Calculated properties

r2SCAN+D4 run on Hf2ZrSe6 [P-31m] finished: magnetic moment = 0.0 μB/atom
r2SCAN run on Y3Hf3TiN8 [R-3m] finished: rigidity modulus = 151 GPa, Young's modulus E = 365 GPa
r2SCAN run on mercury indium sulfide thiospinel finished: D_calc = 5.66 g/cm^3, energy relative to competing phases = -27 meV/atom, atomization energy per atom = 3.08 eV per atom [lab value: density = 5.815 g/cm³ (spinel, X-ray density)]
HSE06 run on Ba8Ti4O15(O2) [P1] finished: calculated bandgap = 5.8 eV
r2SCAN+rVV10 run on Li3Al3SiTe4Se4 [P2] finished: ΔHf = -0.9 eV per atom
r2SCAN+rVV10 run on Na2(BH4)Cl [I41/a] finished: atomic volume = 12 Å³ per atom
r2SCAN run on HfTa2C3 [Cmcm] finished: rigidity modulus = 209 GPa, Young's modulus E = 510 GPa
r2SCAN run on Lu2NiSb2 [R3m] finished: compression modulus = 84 GPa